Computed values

When Nb2N3 (niobium nitride) (Pnma) is calculated with r2SCAN meta-GGA, the shear modulus μ is 150 GPa and the Young's modulus is 390 GPa.